* zinc-blende BP (F-43m), interstitial Mo, neutral: r²SCAN (remark: rough, as an atom is too loosely held to be harmonic) smallest eigenvalue of the on-site force-constant matrix of Mo 31.6 eV/Å², middle eigenvalue of the on-site force-constant matrix of Mo 33.5 eV/Å², largest eigenvalue of the on-site force-constant matrix of Mo 33.5 eV/Å²
* Hf(N(CH₃)₂)* + H* → Hf* + HN(CH₃)₂* on Hf/N-terminated HfN(100): r2SCAN+rVV10//rev-vdW-DF2 (remark: this method puts whole depositions too far uphill) reaction energy relative to isolated adsorbed species, without coadsorbate interactions 1.60 eV
* tetragonal FeSi₂ (P4/mmm, tetragonal), randomly distributed Si vacancies, 9% Si-site defects, equivalent to 6.2 in every 100 lattice sites, spins initialized ferromagnetically: PBEsol (remark: not fully relaxed) N(EF) 0.35 states/(eV atom)
* the reaction NiCp(NO)* → Ni(NO)* + (Cp)* on Al-terminated NiAl(100): harmonic transition-state theory on rev-vdW-DF2 (remark: this method missed its lab check on barriers; it probably has a faster way to split; no saddle, and the path may rise further) log10 of the reverse reaction rate per site in s⁻¹ at unit coverages and 300 °C 6.8, log₁₀ of the surface reaction probability per collision from the gas phase at 300 °C 0.0
* atomic H adsorbed on Al/Rh-terminated RhAl(110) precovered with 3.0 N(CH₃)₂ per nm², periodic surface cell of 1.01 square nanometres: optB88-vdW//rev-vdW-DF2 (remark: the same calculation in rev-vdW-DF2 missed its lab check on clean surfaces) formation energy referenced to gas-phase H₂ -0.45 eV, weakening of adsorption relative to the clean surface (positive if weaker) -0.02 eV
* alpha-Ge, Hᵢ–Sn_Ge, exp. lattice, q = -1, C3v: PBEsol (remark: the cell may be too small) H-Ge bond distance at the defect in the 64-site cell with one k-point 1.671 Å
* cubic Y2O3 (Ia-3), Si on Y's site next to a vacancy of Y, charge -1, spin 1/2, on the Y site with 6 O at a mean 2.28 Å and the Y site with 6 O at a mean 2.28 Å, about C1 symmetry, nucleus: Y with 6 O at 2.19 to 2.53 Å, 2.19 Å from the atom with the most spin: HSE06 (remark: this charge is never the stable one; the isotropic part lacks core polarization) isotropic HFCC of ⁸⁹Y 9.17 MHz, anisotropic ⁸⁹Y hyperfine parameter b (A∥ = a + 2b) 0.03 MHz
* zinc-blende GaAs (F-43m), Ga on As's site next to N on As's site, charge 0, spin 1, about Cs symmetry, nucleus: Ga with 3 As at 2.44 to 2.45 Å and 1 Ga at 2.59 Å, 2.59 Å from the atom with the most spin, mean of 2 alike: PBEsol on HSE06 geometries (remark: the ground state is unsure; the isotropic part lacks core polarization) Fermi contact term for ⁶⁹Ga 159 MHz, Ga-69 dipolar hyperfine constant A_dip (A∥ = A_iso + 2A_dip) 28.3 MHz
* cubic MgO (Fm3̄m, cubic), Sc_Mg–B_Mg, lowest formation energy configuration for each q: r²SCAN (remark: not checked against measurements) relaxation volume in charge state 0 10.6 Å^3, lower bound over defect orientations of the formation energy change per unit tensile biaxial strain in the (001) plane, defect charge 0 -197 meV/%, upper bound over defect orientations of the formation energy change per unit tensile biaxial strain in the (001) plane, defect charge 0 -77 meV/%, rate of change of the formation energy with uniaxial-stress tensile strain along [110], q = 0, lowest value over orientations -169 meV/%, strain sensitivity of the defect formation energy under [110] uniaxial tensile stress, signed maximum over orientations (q = 0) 17 meV/%
* Cl_O defect in a-In-Ga-Zn-O with a cation ratio of In:Ga:Zn = 1:4:1, site average: DD-PBE0 (remark: a learned potential made the glass; not checked against measurements; the sites that gave a value needn't be typical) ΔE for filling V_O with ½Cl₂ (q = 0 → +1, EF = E_CBM, negative if favorable) -1.16 eV, ΔE for filling V_O with ½Cl₂ (q = +2 → +1, EF = E_CBM, negative if favorable) -2.63 eV
* gas-phase dissociative electron attachment e⁻ + InMe2(dmp) → InMe2 + dmp⁻, dmp: 3-dimethylaminopropyl: CCSD(T)//ωB97X-D3(BJ) (remark: not checked against measurements) thermodynamic threshold energy at 0 K 3.30 eV
* monoclinic (P21/c) Hf0.5Zr0.5O2 with Al on 12.5% of the cation sites and Mo on 6.25% of the cation sites, stress-free, one quasi-random Hf13Zr13Al4Mo2O64 cell: PBEsol (remark: not checked against measurements) theoretical VBM–CBM gap (counting any defect levels) 1.92 eV
* bare monoclinic HfO2(-111), ordered monolayer of the carboxylic acid C7HF5O2 (R-COOH → RCOO* + H*, R = pentafluorophenyl, H* on a surface anion), 3.44 molecules per nm², 3 per cell: rev-vdW-DF2 (remark: this kind of calculation missed its lab check; such tilts were far too large) average tail tilt angle from the surface normal 10.7 °
* cleavage of SiH₃Cl* into SiH₂Cl* + H* on a CoSi₂(111) slab terminated by Si and pre-covered by 1.8 PF₃ per nm², periodic surface cell of 1.12 square nanometres: r2SCAN+rVV10//rev-vdW-DF2 (remark: the same calculation in rev-vdW-DF2 missed its lab check on clean surfaces' barriers; the saddle is mainly another motion than the bond's breaking; DFT didn't follow the whole path; the clean surface's value is doubtful) ΔEa,app (covered − clean), with gas-phase reference states 0.17 eV
* oxygen vacancy in amorphous In–Ga–O (In:Ga = 1:5), O coordination 1 In + 2 Ga, mean of 10 sites: HSE06 (remark: a learned potential made the glass; not checked against measurements) lowest single-hop vacancy migration barrier, charge +2 0.69 eV
* amorphous In-Ga-Zn oxide (In:Ga:Zn = 3:1:1), In atom (with a share of the trapped electrons; neighbours O at 2.12, 2.17 and 2.33 Å; nearest metal Zn at 2.62 Å; 2.9 Å from the defect) at interstitial H (charge -1; as a hydroxyl; nearest metals Zn at 2.5 Å, Ga at 2.7 Å, In at 2.7 Å, Zn at 2.7 Å and In at 2.9 Å): r²SCAN (remark: such values missed their lab check, which had only other elements; a learned potential made the glass; it may ionize in a larger cell; metals trap two of the electrons, and in HSE06 such forms are almost never as stable as charge +1) C_Q(¹¹⁵In) -323 MHz, asymmetry parameter of the nuclear quadrupole interaction 0.59
* AlI3 adsorbed on Al-terminated γ-TiAl(110) precovered with 4.4 N(CH3)2 per nm², periodic surface cell of 1.37 square nanometres: r2SCAN+rVV10//rev-vdW-DF2 (remark: the same calculation in rev-vdW-DF2 missed its lab check on clean surfaces; the surface itself rearranges; the layer rearranges into a higher form than its reference, and a lower one may exist; the slab's lower magnetic state isn't used) energy of adsorption (negative = exothermic) -0.89 eV
* ZnSe (F-43m) at 6.25% As occupancy of the Se site (1.4×10²¹ As atoms per cm³), neutral dopants in a periodic supercell, undoped r2SCAN lattice parameters, without SOC: LAK on r2SCAN geometries (remark: the same calculation in HSE06 missed its lab check) Moss–Burstein shift from rigid-band doping of the pure host to the same hole concentration 0.414 eV, rigid-band optical mass of the undoped host at the same hole density 0.741 m_0, bare plasma energy for the same number of holes in the rigid bands of the undoped host 1.60 eV
* α-phase Ga₂O₃ (space group R-3c) with 6.25% of the Ga atoms replaced by Ge (2.6×10²¹ cm⁻³), neutral dopants on a regular lattice, r2SCAN cell of the dopant-free crystal: r²SCAN (remark: not checked against measurements) change in Fermi level penetration into the conduction band caused by the spin–orbit interaction (undoped host, rigid-band model, matched electron concentration) 0.000 eV
* gas-phase insertion Ti(CH3)2Cp2 + SiCl2 → Ti(SiCl2CH3)(CH3)Cp2: transition-state theory with Eckart tunneling on ωB97M-V//ωB97X-D3(BJ) (remark: this method missed its lab check on rates; overstated, as the saddle lies below the reactants; may be far slower at low pressure) common logarithm of the limiting high-pressure reaction probability per collision at 100 °C -4.2, common logarithm of the limiting high-pressure reaction probability per collision at 200 °C -4.6, common logarithm of the limiting high-pressure reaction probability per collision at 300 °C -4.8, common logarithm of the limiting high-pressure reaction probability per collision at 400 °C -5.0
* W diffusion along the coincidence interface of Ru(0001) with N-terminated wurtzite AlN(000-1), coincidence-site match of 4:3 surface cells, θ = 30°, AlN strain 0.5%, 0.5%: PBEsol (remark: the same calculation in r2SCAN missed its lab check; an idealized interface) segregation energy relative to the most stable site in bulk Ru (negative = favourable) -0.58 eV
* MoN (Pnma), Rh on N's site: RPBE on r2SCAN geometries (remark: not checked against measurements; the perfect host can distort, which makes this less sure) heat of solution of rhodium (references: bulk Rh, N₂) 5.01 eV
* the reaction SiCl3CH3* → SiCl2CH3* + Cl* on Si/Ti-terminated Ti5Si3(0001): harmonic transition-state theory on optB88-vdW//rev-vdW-DF2 (remark: the same calculation in rev-vdW-DF2 missed its lab check on barriers; the program warned about an electronic state; no saddle was found on the path) log10 of the reverse reaction rate per site in s⁻¹ at unit coverages and 300 °C -15.2, log₁₀ of the surface reaction probability per collision from the gas phase at 300 °C 0.0
* non-polar orthorhombic (Pbcn) HfO2 with Ba on 3.12% of the cation sites and Nb on 6.25% of the cation sites, stress-free, one quasi-random Hf29Nb2BaO64 cell: PBEsol (remark: not checked against measurements) min(apc, bpc, cpc) 4.922 Å, intermediate axis length of the pseudocubic unit cell 5.201 Å, longest edge of the pseudocubic cell 5.707 Å